* gaseous SnMe3(NHMe), name: trimethyl(methylamido)tin: B2GP-PLYP-D3(BJ)//ωB97X-D3(BJ) (remark: not checked against measurements) vertical ionization energy 8.11 eV, adiabatic ionization energy 7.42 eV
* D022 tantalum trialuminide, D022 structure: r2SCAN (remark: not checked against measurements) EPC constant λ 0.120, transport e-ph coupling strength in the a direction, λtr,a 0.113, transport electron-phonon coupling strength λtr for current along c 0.138, logarithmically averaged phonon energy ħω_log 28.0 meV
* hydroxylated α-Al2O3(0001), with 15.3 bridging OH per nm², I atom (bonded to Hf; accepting 2 H bonds from O; one of 4 alike) of intact adsorbed HfI4, coverage 0.73 per nm²: HSE06 ΔSCF on r2SCAN+rVV10 geometries (remark: its lab check passed, but had no case like this) I 3d5/2 core-electron binding energy (CEBE) from the adsorbate-free substrate's vacuum level on a scale anchored to one measured line 622.84 eV
* wurtzite Al0.75Sc0.25N with Lu on 4.17% of the cation sites, stress-free, one quasi-random Al34Sc12Lu2N48 cell: r2SCAN (remark: the same calculation in r2SCAN+rVV10 missed its lab check) kt2 (electromechanical coupling) 15.4 %
* gas-phase reaction WF6 + C6H5OH → W(OC6H5)F5 + HF, second reactant: a molecular model of a phenolic hydroxyl; surface modeled: an oxidised carbon mask, or a resist: ωB97M-V//ωB97X-D3(BJ) (remark: not checked against measurements) ΔH_rxn at 298 K -1.7 kJ mol⁻¹, reaction Gibbs free energy (T = 100 °C, p = 1 bar) 3.6 kJ mol⁻¹, reaction Gibbs free energy (T = 200 °C, p = 1 bar) 5.9 kJ mol⁻¹, reaction Gibbs free energy (T = 300 °C, p = 1 bar) 8.3 kJ mol⁻¹, reaction Gibbs free energy (T = 400 °C, p = 1 bar) 10.7 kJ mol⁻¹
* Co/Cl/Si(100)-(2×1) (single Co adatom, one Cl per dimer atom): r2SCAN+rVV10 (remark: this method missed its lab check on metal adatoms; it lies within the top layers, so is no ordinary adatom; functionals disagree on its spin) adsorption energy referenced to the isolated gas-phase atom (negative if bound) -3.479 eV
* ZnEt2 adsorbed on bare NiSi(010), in the setting Pnma, whose b is the shortest axis, coverage 0.44 per nm², reacted: split into ZnC2H5 (on Ni and Si) and C2H5 (on Si), 1 Zn-C bond opened: r2SCAN+rVV10 (remark: not checked against measurements; the thin slab distorts; the surface is metastable, as it has a lower form; other products may be lower) reactive adsorption energy relative to the gas-phase molecule (negative = exothermic) -2.96 eV
* a 4-atom Al cluster on bare Ge(100), with buckled dimers (p(2×2)), unreacted with the surface: rev-vdW-DF2 (remark: the same calculation in r2SCAN+rVV10 missed its lab check; an atom lies within the surface) energy of the heaped or upright form less the flat-lying form 0.79 eV
* β-Si3N4 (0001) facet functionalized with NH2 at 6.0/nm² and NH at 6.0/nm², surface N atom (bonded to 3 H and Si; donating an H bond to I, donating an H bond to N; level with the adsorbate-free surface's top heavy atom) beside reacted HI (split into I (with no bond to the surface) and H (on N)), coverage 0.67 per nm²: PBEsol ΔSCF on r2SCAN+rVV10 geometries (remark: its lab check passed, but had no case like this; other products may be lower) N 1s core-electron binding energy (CEBE) from the adsorbate-free substrate's vacuum level on a scale anchored to one measured line 403.89 eV, N 1s CLS relative to the substrate component 3.34 eV
* the gas-phase ion-pair formation e⁻ + Ti(OEt) → Ti⁺ + OEt⁻ + e⁻: B2GP-PLYP-D3(BJ)//ωB97X-D3(BJ) (remark: not checked against measurements; a ground state's spin is unsure) thermochemical threshold at 0 K 9.04 eV
* free-standing (010) slab of polar orthorhombic (Pca21) Hf0.5Zr0.5O2 with 5 cation layers, polar axis c, Hf and Zr in alternate planes, bare: r2SCAN+rVV10 (remark: not checked against measurements) effective CN in cation plane 1, counted from the surface of higher vacuum energy 4.7, effective CN in cation plane 2, counted from the surface of higher vacuum energy 6.9, effective CN in cation plane 3, counted from the surface of higher vacuum energy 6.9, effective CN in cation plane 4, counted from the surface of higher vacuum energy 6.8, effective CN in cation plane 5, counted from the surface of higher vacuum energy 5.4
* Cu monomer on a pseudomorphic Co monolayer supported on Cu(100): PBEsol (remark: the added element's arrangement is assumed) energy change on exchange with a top-layer atom -0.250 eV